Calculated properties

Calculations on the reaction O-H* + Hf(OiPr)4 → O-Hf(OiPr)3* + iPrOH (Hf(OiPr)4 = tetraisopropoxohafnium) at a full inhibitor layer of bis(dimethylamino)dimethylsilane (bound by SiMe2(NMe2)2 + H* → SiC4H12N* + C2H7N; 2.1 per nm²), less one molecule per cell, on amorphous SiO2 with 4.1 OH per nm² (1.45 nm² cell) with optB88-vdW//r²SCAN+rVV10 (remark: not checked against measurements; an unconfirmed saddle; crowded by its periodic images; one patch of a glass that a learned potential made; the reference layer relaxed to a lower form; the slab has a lower form) yield a ΔE‡ (from the adsorbed state) of 0.25 eV.
Calculations on the reaction BH* → B* + H* (decomposition of an adsorbed fragment; the group's H moves to a surface Si atom that is bonded to its site) bridging neighbouring atoms of two dimers in one row (Si and Si) on clean Si(001)-(2×1) apart from the reaction site (2.36 nm² supercell) with RPBE//r²SCAN+rVV10 (remark: r2SCAN+rVV10 missed its lab check on barriers; a higher saddle may lie on the way; a spin crossing wasn't calculated; a state with two lone dangling bonds may have a lower, spin-polarized form; its electronic state is in doubt; the surface rearranged as it relaxed) yield an activation energy of 1.88 eV and a reverse barrier of 1.37 eV.